optB88-vdW//rev-vdW-DF2 run on the reaction C2H4* → CH2CH* + H* on Ir(111) precovered with 3.9 C per nm², 1.03 nm² cell (remark: the same calculation in rev-vdW-DF2 missed its lab check on clean surfaces' barriers; the search may have missed a lower arrangement of the layer; any barrier to entering the layer is left out) finished: transition-state energy referenced to the vapor-phase reactant = -0.53 eV
rev-vdW-DF2 run on the reaction HBr* → Br* + H* on Mo(110) precovered with 3.6 Br per nm², 1.12 nm² cell (remark: this method missed its lab check on clean surfaces' barriers; any barrier to entering the layer is left out; the saddle is mainly another motion than the bond's breaking) finished: transition-state energy referenced to the vapor-phase reactant = -0.52 eV
RPBE//rev-vdW-DF2 run on SiI3CH3* → CH3* + SiI3* on Si-terminated tetragonal MoSi2(112) (remark: the surface itself rearranges; only an estimate, as no saddle converged; further bonds break past the saddle) finished: transition-state energy referenced to the vapor-phase reactant = 1.06 eV
r²SCAN+rVV10//rev-vdW-DF2 run on reaction Ru(PhEt)(chd)* → Ru(cyclo[C(CHCH3)CHCHCHCHCH])(chd)* + H* on Ru(0001) precovered with 7.5 NH per nm², 1.59 nm² cell, PhEt: ethylbenzene, chd: 1,3-cyclohexadiene (remark: the same calculation in rev-vdW-DF2 missed its lab check on clean surfaces' barriers; any barrier to entering the layer is left out) finished: transition-state energy referenced to the vapor-phase reactant = -0.96 eV
optB88-vdW//rev-vdW-DF2 run on Al(C2H5)3(ads) → Al(C2H5)2(ads) + C2H5(ads) on θ-CuAl2(001) (Al-terminated, Cu precoverage 21.9 nm⁻²), surface cell area 1.46 nm² (remark: the same calculation in rev-vdW-DF2 missed its lab check on clean surfaces' barriers; the layer has a lower arrangement that the search missed; the surface itself rearranges; counts from the reactant's rearranged layer; the layer is metastable) finished: transition-state energy referenced to the vapor-phase reactant = -1.56 eV, ETS(covered) − ETS(clean), both relative to the gas phase = -0.50 eV
RPBE//rev-vdW-DF2 run on splitting of surface-bound Al(CH3CH(CH2)CH3)2(Me-amd) into the adsorbates Al(CH3CH(CH2)CH3)2 and Me-amd on Al3Sc(111) terminated by a mixed Al–Sc layer, Me-amd: N,N'-dimethylacetamidinate finished: transition-state energy referenced to the vapor-phase reactant = 0.89 eV
RPBE//rev-vdW-DF2 run on cyclo[C(CH2CH3)(SiH3)CHCHCHCH]* → EtCp* + SiH3* on Si-terminated NiSi2(111) finished: transition-state energy referenced to the vapor-phase reactant = 1.13 eV
r²SCAN+rVV10//rev-vdW-DF2 run on reaction Rh(acac)(cod)* → Rh(CH3C(O)CHC(CH2)O)(cod)* + H* on Rh(111) precovered with 5.1 H per nm², 1.57 nm² cell, acac: acetylacetonate, cod: 1,5-cyclooctadiene (remark: the same calculation in rev-vdW-DF2 missed its lab check on clean surfaces' barriers; any barrier to entering the layer is left out; the slab's lower magnetic state isn't used) finished: transition-state energy referenced to the vapor-phase reactant = -2.90 eV
RPBE//rev-vdW-DF2 run on bond scission of adsorbed SiCl(CH3)3 that gives Si(CH3)3* and Cl* on cobalt (0001) finished: transition-state energy referenced to the vapor-phase reactant = 1.30 eV
RPBE//rev-vdW-DF2 run on reaction Ir(EtCp)(cod)* → Ir(cod)* + (EtCp)* on Al/Ir-terminated IrAl(110), cod: 1,5-cyclooctadiene (remark: the saddle is mainly another motion than the bond's breaking) finished: transition-state energy referenced to the vapor-phase reactant = 1.95 eV
RPBE//rev-vdW-DF2 run on reaction Si(CH3)3(N(C(CH3)(NCH3))(CH3))* → Me-amd* + Si(CH3)3* on Cu(111), Me-amd: N,N'-dimethylacetamidinate finished: transition-state energy referenced to the vapor-phase reactant = 2.52 eV
RPBE//rev-vdW-DF2 run on SiHI3(a) → SiI3(a) + H(a) on NiSi(111)-Ni/Si (remark: further bonds break past the saddle) finished: transition-state energy referenced to the vapor-phase reactant = 0.45 eV
RPBE//rev-vdW-DF2 run on reaction Ru(chd)(CO)3* → Ru(chd)(CO)2* + CO* on Ru/Si-terminated CsCl-type RuSi(110) precovered with 12.9 Si per nm², 1.7 nm² cell, chd: 1,3-cyclohexadiene finished: transition-state energy referenced to the vapor-phase reactant = 2.04 eV
RPBE//rev-vdW-DF2 run on elementary step SiCl2F2* + * → SiClF2* + Cl* on NbSi2(10-12) with Si termination finished: transition-state energy referenced to the vapor-phase reactant = 0.85 eV
rev-vdW-DF2 run on the reaction SiHI3* → SiI3* + H* on Si-terminated IrSi(011) (axes b < a < c) (remark: this method missed its lab check; the path may rise further; it probably has a faster way to split; only an estimate, as no saddle converged; a reactant or product has no intact minimum; further bonds break past the saddle) finished: transition-state energy referenced to the vapor-phase reactant = -0.91 eV
rev-vdW-DF2 run on the reaction Al(CH2CHCH2)(CH3)2* → Al(CH3)2* + CH2CHCH2* on Al/Co-terminated CoAl(110) (remark: this method missed its lab check; only an estimate, as no saddle converged) finished: transition-state energy referenced to the vapor-phase reactant = -2.63 eV